Simulation summary

Within PBEsol, a (100) slab of Co-Pt compound CoPt8 (space group I4/mmm, no. 139) (12.4 Å thick layer) is found to have a surface energy of 2.41 J/m².
The (11-20) surface of SrZnOTe (space group P63mc) (10.4 Å film) was studied in r2SCAN, where its surface energy equals 0.49 J/m².
Within r2SCAN, a (100) slab of Ca-Pd-In compound Ca4PdIn (space group C2/c, no. 15) (8.5 Å thick layer) is found to have a surface energy of 0.61 J/m².
Within r2SCAN+rVV10+SOC, a (010) slab of VWMo2Si8 (vanadium tungsten molybdenum silicide) (space group Cmm2, no. 35) (3.9 Å thick layer) is found to have a surface energy of 2.67 J/m².
The (100) surface of AuAsO3 (space group C2/m) (4.8 Å film) was studied in LDA (remark: doubtful: it includes the strain energy of another functional's geometry), where its surface energy equals 0.88 J/m².
Within PBEsol, a (100) slab of Fr4RbBr5 (francium rubidium bromide) (space group Immm, no. 71) (5.1 Å thick layer) is found to have a surface energy of 0.15 J/m².
Within PBEsol, the (001) surface of RbSbO2 (space group C2/c) (4.7 Å film) is found to have a surface energy of 0.27 J/m².
A (100) slab of PtSnS (platinum tin sulfide) (space group Pca21, no. 29) (9.2 Å thick layer) was studied in HSE06, where its surface energy equals 1.06 J/m².
A (001) slab of BiAlO3 (bismuth aluminum oxide) (space group Pcca, no. 54) (14.7 Å thick layer) was studied in HISS+SOC (remark: doubtful: it includes the strain energy of another functional's geometry), where its surface energy equals 1.85 J/m².
A (001) slab of Nb-Ru-Ir compound Nb4Ru5Ir (space group P-1, no. 2) (12.2 Å thick layer) was studied in LDA (remark: doubtful: it includes the strain energy of another functional's geometry), where its surface energy equals 3.16 J/m².
Within PBEsol, the (100) surface of Ba3Pd4Zn4 (space group I-43m) (7.9 Å film) is found to have a surface energy of 0.92 J/m².
Within r2SCAN, the (11-20) surface of InAl3N2P2 (space group P3m1) (7.0 Å film) is found to have a surface energy of 0.15 J/m².
Within r2SCAN, a (11-20) slab of CuNb2C MAX phase (7.8 Å thick layer) is found to have a surface energy of 2.19 J/m².
Within PET-OMat-S (machine-learned potential), a (11-20) slab of Ba2NiP (barium nickel phosphide) (space group R3m, no. 160) (4.1 Å thick layer) is found to have a surface energy of 0.41 J/m².
Within PBEsol, a (10-10) slab of ordered W0.625Mo0.375 (space group R32, no. 155) (10.2 Å thick layer) is found to have a surface energy of 3.68 J/m².
The (10-10) surface of Sc2Au3In (space group P-3m1) (12.3 Å film) was studied in PET-OMat-S (machine-learned potential), where its surface energy equals 1.06 J/m².